## AgIn$_5$Se$_8$ [P$\bar{4}$2m, no. 111]
r2SCAN + spin-orbit coupling results
remark: The undoped crystal's own electrons and holes change the coefficient by 10 μV/K or more up to 10¹⁸ per cm³ at 600 K and up to 10¹⁹ at 900 K, and the second set's often at heavier doping and lower temperature too. Those values, of which some even have their sign reversed, hang on the gap, and on giving electrons and holes the same relaxation time. r2SCAN usually makes a gap too narrow. HSE06 gives these bands a gap of 1.19 eV
S$_a$ (undoped, 600 K): -347 μV K⁻¹
S$_a$ (undoped, 900 K): -221 μV K⁻¹
Seebeck coefficient S$_c$ of the undoped material at 600 K: -543 μV K⁻¹
Seebeck coefficient S$_c$ of the undoped material at 900 K: -370 μV K⁻¹

## stannite Cu$_2$SiTe$_4$Zn [I$\bar{4}$2m, no. 121]
HSE06 + spin-orbit coupling results
S$_a$ (undoped, 600 K): -246 μV K⁻¹
S$_a$ (undoped, 900 K): -175 μV K⁻¹
Seebeck coefficient S$_c$ of the undoped material at 600 K: -99 μV K⁻¹
Seebeck coefficient S$_c$ of the undoped material at 900 K: -43 μV K⁻¹

## orthorhombic NiSiTi
HSE06 + spin-orbit coupling results
intrinsic Seebeck coefficient at 300 K: -18 μV K⁻¹
intrinsic Seebeck coefficient at 600 K: -16 μV K⁻¹
intrinsic Seebeck coefficient at 900 K: -16 μV K⁻¹

## ZrNiSi [Pnma]
r2SCAN + spin-orbit coupling results
remark: The undoped crystal's own electrons and holes change the coefficient by 10 μV/K or more up to 10²¹ per cm³ at 300 K, up to 10²¹ at 600 K and up to 10²¹ at 900 K, and the second set's often at heavier doping and lower temperature too. Those values, of which some even have their sign reversed, hang on the overlap, and on giving electrons and holes the same relaxation time. HSE06 gives these bands no gap
intrinsic Seebeck coefficient at 300 K: -42 μV K⁻¹
intrinsic Seebeck coefficient at 600 K: -54 μV K⁻¹
intrinsic Seebeck coefficient at 900 K: -57 μV K⁻¹

## Cd$_4$SeTe$_3$ [P$\bar{4}$3m, no. 215]
r2SCAN + spin-orbit coupling results
remark: The undoped crystal's own electrons and holes change the coefficient by 10 μV/K or more up to 10¹⁸ per cm³ at 900 K, and the second set's often at heavier doping and lower temperature too. Those values hang on the gap, and on giving electrons and holes the same relaxation time. r2SCAN usually makes a gap too narrow. HSE06 gives these bands a gap of 1.17 eV
intrinsic Seebeck coefficient at 600 K: -498 μV K⁻¹
intrinsic Seebeck coefficient at 900 K: -329 μV K⁻¹

## GaN$_3$Sr$_3$ [P6$_3$/m, no. 176]
r2SCAN + spin-orbit coupling results
remark: The undoped crystal's own electrons and holes change the coefficient by 10 μV/K or more up to 10¹⁹ per cm³ at 900 K, and the second set's often at heavier doping and lower temperature too. Those values, of which some even have their sign reversed, hang on the gap, and on giving electrons and holes the same relaxation time. r2SCAN usually makes a gap too narrow. HSE06 gives these bands a gap of 1.43 eV
S$_a$ (undoped, 600 K): -732 μV K⁻¹
S$_a$ (undoped, 900 K): -487 μV K⁻¹
Seebeck coefficient S$_c$ of the undoped material at 600 K: -120 μV K⁻¹
Seebeck coefficient S$_c$ of the undoped material at 900 K: -110 μV K⁻¹

## GeRhTa [Pnma, no. 62]
r2SCAN + spin-orbit coupling results
remark: The undoped crystal's own electrons and holes change the coefficient by 10 μV/K or more up to 10²¹ per cm³ at 300 K, up to 10²¹ at 600 K and up to 10²¹ at 900 K, and the second set's often at heavier doping and lower temperature too. Those values hang on the overlap, and on giving electrons and holes the same relaxation time. HSE06 gives these bands no gap
Seebeck coefficient S$_c$ of the undoped material at 300 K: 15 μV K⁻¹
Seebeck coefficient S$_c$ of the undoped material at 600 K: 5 μV K⁻¹
Seebeck coefficient S$_c$ of the undoped material at 900 K: -5 μV K⁻¹

## zirconium trisulphide (ZrS$_3$) [Cmcm, no. 63]
HSE06 + spin-orbit coupling results
S$_a$ (undoped, 900 K): -541 μV K⁻¹
Seebeck coefficient along b at zero doping and T = 900 K: -421 μV K⁻¹
Seebeck coefficient S$_c$ of the undoped material at 900 K: -413 μV K⁻¹

## Cu3AuS2 [P1]
r2SCAN + spin-orbit coupling results
remark: The undoped crystal's own electrons and holes change the coefficient by 10 μV/K or more up to 10¹⁸ per cm³ at 600 K and up to 10¹⁹ at 900 K, and the second set's often at heavier doping and lower temperature too. Those values, of which some even have their sign reversed, hang on the gap, and on giving electrons and holes the same relaxation time. r2SCAN usually makes a gap too narrow. HSE06 gives these bands a gap of 1.12 eV
intrinsic Seebeck coefficient along the direction of highest electrical conductivity at 300 K: 152 μV K⁻¹
intrinsic Seebeck coefficient along the direction of highest electrical conductivity at 600 K: 37 μV K⁻¹
intrinsic Seebeck coefficient along the direction of highest electrical conductivity at 900 K: -55 μV K⁻¹
Seebeck coeff. (intrinsic, 2nd most conductive direction, 300 K): -638 μV K⁻¹
Seebeck coeff. (intrinsic, 2nd most conductive direction, 600 K): -391 μV K⁻¹
Seebeck coeff. (intrinsic, 2nd most conductive direction, 900 K): -278 μV K⁻¹

## Au$_2$BaGeS$_2$Se$_2$ [C2, no. 5]
HSE06 + spin-orbit coupling results
intrinsic Seebeck coefficient along the direction of highest electrical conductivity at 900 K: 216 μV K⁻¹
Seebeck coeff. (intrinsic, 2nd most conductive direction, 900 K): -68 μV K⁻¹
thermopower S at 900 K (undoped, direction of third-highest electrical conductivity): -512 μV K⁻¹

## GaInS$_2$ [I4/mcm, no. 140]
HSE06 + spin-orbit coupling results
intrinsic Seebeck coefficient at 300 K: -44 μV K⁻¹
intrinsic Seebeck coefficient at 600 K: -20 μV K⁻¹
intrinsic Seebeck coefficient at 900 K: -15 μV K⁻¹

## BaZrN2 [P4/nmm]
r2SCAN + spin-orbit coupling results
S$_a$ (undoped, 900 K): -352 μV K⁻¹
Seebeck coefficient S$_c$ of the undoped material at 900 K: 966 μV K⁻¹